DFT results

When Zn substituting for Ga (site 4 of 4) in Ga4SeS3 in P-6m2 (1 in 24) is calculated with LDA, the calculated maximum gap around the Fermi energy is 0.943 eV and the calculated HOMO-LUMO gap is 0.000 eV.
We ran HSE on tetragonal Sr8Ca in I4/mmm (remark: doubtful: it includes the strain energy of another functional's geometry) and found that its E_f is 0.01 eV per atom.
We ran r²SCAN on trigonal KNaPH(11-20) surface in P3m1 (9.9 Å film) and found that its E_surf is 0.45 J/m^2.
We ran MACE-MPA-0 (machine-learned potential) on rhombohedral VPd2Au(11-20) surface in R3m (4.1 Å film) and found that its E_surf is 1.42 J/m^2.
When As_S (q = 0) in rhombohedral Y8SiAs4S3 in R-3m (32-atom cell, from the pure elements) is calculated with PET-OMAD-S (machine-learned potential), the defect formation energy is 1.31 eV.
We ran PET-OMAD-S (machine-learned potential) on monoclinic KTlI2 in C2/m and found that its G_H is 5.84 GPa, its VRH-averaged elastic modulus E is 15.32 GPa, its Poisson's ratio from the Hill-averaged bulk and shear moduli is 0.312, its polycrystalline P-wave velocity is 2.083 km s⁻¹, its v_t (polycrystal) is 1.088 km s⁻¹ and its Debye temperature Θ_D from the average sound velocity is 104.4 K.
When Ag6Al in R-3 is calculated with EAM (force field), the G_H is 29.95 GPa, the VRH-averaged elastic modulus E is 81.62 GPa, the stiffness matrix element C11 is 149.6 GPa, the stiffness matrix element C12 is 78.75 GPa, the stiffness matrix element C13 is 69.13 GPa and the stiffness matrix element C33 is 158.6 GPa.
When monoclinic ScAlGe(100) surface in C2/m (4.1 Å film) is calculated with PET-OMAD-S (machine-learned potential), the E_surf is 1.13 J/m^2.